DFT results

formation of cyclo[CH₂CH₂CH₂CH₂CHCH]* and H* from cyclo[CH₂CH₂CH₂CH₂CH₂CH]* on the Ni(111) facet / harmonic transition-state theory on rev-vdW-DF2 (remark: this method missed its lab check on barriers) / 200 °C forward rate constant, log10(k/s⁻¹) 10.2 / 300 °C forward rate constant, log10(k/s⁻¹) 10.7 / 400 °C forward rate constant, log10(k/s⁻¹) 11.0 / common logarithm of the rate constant of the back reaction in s⁻¹ per site, at 300 °C and unit coverages 6.6
reaction of Al(CH₃CH(CH₂)CH₃)2* with TiCl₄* to form Al(CH₃CH(CH₂)CH₃)2Cl* and TiCl₃* on Al-terminated Al₃Ti(110) / harmonic transition-state theory on RPBE//rev-vdW-DF2 (remark: further bonds break past the saddle) / 200 °C forward rate constant per site at unit coverages, log10(k/s⁻¹) 3.4 / 300 °C forward rate constant per site at unit coverages, log10(k/s⁻¹) 5.0 / 400 °C forward rate constant per site at unit coverages, log10(k/s⁻¹) 6.1 / common logarithm of the rate constant of the back reaction in s⁻¹ per site, at 300 °C and unit coverages 8.5
reaction Ru(acac)3* → Ru(CH3C(O)CHC(CH2)O)(acac)2* + H* on Ru(0001) precovered with 1.3 acac per nm², 1.59 nm² cell, acac: acetylacetonate / harmonic transition-state theory on rev-vdW-DF2 (remark: this method missed its lab check on clean surfaces' barriers; may be too fast, as any rise to the separated fragments isn't counted) / 200 °C forward rate constant, log10(k/s⁻¹) 12.5 / 300 °C forward rate constant, log10(k/s⁻¹) 12.6 / 400 °C forward rate constant, log10(k/s⁻¹) 12.6
reaction Rh(acac)(cod)* + O* → Rh(acac)* + cyclo[CH(O)CH2CH2CHCHCH2CH2CH]* on Rh(211), acac: acetylacetonate, cod: 1,5-cyclooctadiene / harmonic transition-state theory on rev-vdW-DF2 (remark: this method missed its lab check on barriers; the saddle is only one stage's, and another may be higher; a much lower path may exist; DFT didn't follow the whole path) / 200 °C forward rate constant per site at unit coverages, log10(k/s⁻¹) -16.6 / 300 °C forward rate constant per site at unit coverages, log10(k/s⁻¹) -11.5 / 400 °C forward rate constant per site at unit coverages, log10(k/s⁻¹) -8.0 / common logarithm of the rate constant of the back reaction in s⁻¹ per site, at 300 °C and unit coverages -15.5
the reaction Mo(NO)* → Mo* + NO* on Mo(321) / harmonic transition-state theory on RPBE//rev-vdW-DF2 (remark: a ligand is bound by another atom than usual) / 200 °C forward rate constant, log10(k/s⁻¹) 7.4 / 300 °C forward rate constant, log10(k/s⁻¹) 8.4 / 400 °C forward rate constant, log10(k/s⁻¹) 9.1
the reaction MoCl5* + SiH3* → MoCl4* + SiH3Cl* on Si-terminated tetragonal MoSi2(112) / harmonic transition-state theory on r2SCAN+rVV10//rev-vdW-DF2 (remark: the same calculation in rev-vdW-DF2 missed its lab check on barriers; only an estimate, as no saddle converged; further bonds break past the saddle) / 200 °C forward rate constant per site at unit coverages, log10(k/s⁻¹) -6.6 / 300 °C forward rate constant per site at unit coverages, log10(k/s⁻¹) -3.2 / 400 °C forward rate constant per site at unit coverages, log10(k/s⁻¹) -0.8 / common logarithm of the rate constant of the back reaction in s⁻¹ per site, at 300 °C and unit coverages 1.5
reaction Cu(CH₃CH(CH₂)CH₃)* → Cu* + CH₃CH(CH₂)CH₃* on Al-terminated θ-CuAl₂(001) / harmonic transition-state theory on rev-vdW-DF2 (remark: this method missed its lab check on barriers) / 200 °C forward rate constant, log10(k/s⁻¹) 7.7 / 300 °C forward rate constant, log10(k/s⁻¹) 8.5 / 400 °C forward rate constant, log10(k/s⁻¹) 9.1
decomposition of chemisorbed or physisorbed AlFI to surface-bound AlI and F on Al/Rh-terminated RhAl(110) / harmonic transition-state theory on rev-vdW-DF2 (remark: this method missed its lab check on barriers; a pose with a barely broken bond is lower) / 200 °C forward rate constant, log10(k/s⁻¹) 2.4 / 300 °C forward rate constant, log10(k/s⁻¹) 4.2 / 400 °C forward rate constant, log10(k/s⁻¹) 5.4
bond scission of adsorbed WOF₄ that gives WF₄* and O* on tungsten (110) / harmonic transition-state theory on r2SCAN+rVV10//rev-vdW-DF2 (remark: the same calculation in rev-vdW-DF2 missed its lab check on barriers) / 200 °C forward rate constant, log10(k/s⁻¹) 11.6 / 300 °C forward rate constant, log10(k/s⁻¹) 11.7 / 400 °C forward rate constant, log10(k/s⁻¹) 11.8 / common logarithm of the rate constant of the back reaction in s⁻¹ per site, at 300 °C and unit coverages 1.9 / log10 of the probability of reaction per surface impingement from the gas at 300 °C 0.0
Si(CH₃)₂(ads) → SiCH₃(ads) + CH₃(ads) on Cu(111) / harmonic transition-state theory on rev-vdW-DF2 (remark: this method missed its lab check on barriers) / 200 °C forward rate constant, log10(k/s⁻¹) 1.4 / 300 °C forward rate constant, log10(k/s⁻¹) 3.3 / 400 °C forward rate constant, log10(k/s⁻¹) 4.7 / common logarithm of the rate constant of the back reaction in s⁻¹ per site, at 300 °C and unit coverages 9.1
cyclo[CH(SiH)CHCHCHCH]* → Cp* + SiH* on Ni-terminated δ-Ni₂Si(100) (* = adsorbed, axes b < a < c) / harmonic transition-state theory on RPBE//rev-vdW-DF2 / 200 °C forward rate constant, log10(k/s⁻¹) 7.2 / 300 °C forward rate constant, log10(k/s⁻¹) 8.4 / 400 °C forward rate constant, log10(k/s⁻¹) 9.2 / common logarithm of the rate constant of the back reaction in s⁻¹ per site, at 300 °C and unit coverages 7.8
Cp(ads) → cyclo[CCHCHCHCH](ads) + H(ads) on CoSi₂(110) (Co/Si termination) / harmonic transition-state theory on rev-vdW-DF2 (remark: this method missed its lab check on barriers) / 200 °C forward rate constant, log10(k/s⁻¹) 2.4 / 300 °C forward rate constant, log10(k/s⁻¹) 4.4 / 400 °C forward rate constant, log10(k/s⁻¹) 5.9 / common logarithm of the rate constant of the back reaction in s⁻¹ per site, at 300 °C and unit coverages 5.7
bond scission of adsorbed CCF₃ that gives CCF₂* and F* on iridium (111) / harmonic transition-state theory on RPBE//rev-vdW-DF2 / 200 °C forward rate constant, log10(k/s⁻¹) -1.0 / 300 °C forward rate constant, log10(k/s⁻¹) 1.4 / 400 °C forward rate constant, log10(k/s⁻¹) 3.1 / common logarithm of the rate constant of the back reaction in s⁻¹ per site, at 300 °C and unit coverages 6.4
CH₃C(C)CH(a) → CH₃CC(a) + CH(a) at the Si-terminated Mo₃Si(110) surface / harmonic transition-state theory on r2SCAN+rVV10//rev-vdW-DF2 (remark: the same calculation in rev-vdW-DF2 missed its lab check on barriers) / 200 °C forward rate constant, log10(k/s⁻¹) -4.0 / 300 °C forward rate constant, log10(k/s⁻¹) -0.9 / 400 °C forward rate constant, log10(k/s⁻¹) 1.3 / common logarithm of the rate constant of the back reaction in s⁻¹ per site, at 300 °C and unit coverages 7.8
surface reaction MoO₂(NH₃)(ads) → MoO(NH₃)(ads) + O(ads) on the Mo/N-terminated (001) plane of β-Mo₂N / harmonic transition-state theory on optB88-vdW//rev-vdW-DF2 (remark: the same calculation in rev-vdW-DF2 missed its lab check on barriers) / 200 °C forward rate constant, log10(k/s⁻¹) -2.7 / 300 °C forward rate constant, log10(k/s⁻¹) -0.1 / 400 °C forward rate constant, log10(k/s⁻¹) 1.8 / common logarithm of the rate constant of the back reaction in s⁻¹ per site, at 300 °C and unit coverages 10.0
the reaction SiCl3OH* → SiCl2OH* + Cl* on Si-terminated tetragonal WSi2(112) / harmonic transition-state theory on optB88-vdW//rev-vdW-DF2 (remark: the same calculation in rev-vdW-DF2 missed its lab check on barriers) / 200 °C forward rate constant, log10(k/s⁻¹) 5.7 / 300 °C forward rate constant, log10(k/s⁻¹) 6.8 / 400 °C forward rate constant, log10(k/s⁻¹) 7.6 / common logarithm of the rate constant of the back reaction in s⁻¹ per site, at 300 °C and unit coverages -3.4 / log10 of the probability of reaction per surface impingement from the gas at 300 °C -5.0